DFT results

r2SCAN+D3(BJ)-ATM gives ordered SrS₀.₂₅Se₀.₇₅ (space group Pmmm) a harmonic average of the effective mass of holes over crystal directions of 0.488 mₑ and an ω_max(Γ) of the simulation cell of 212.7 cm-1.

mTASK predicts that Sc₃InO₆ (space group P3̄m1) has a harmonic average of the effective mass of holes over crystal directions of 0.926 mₑ.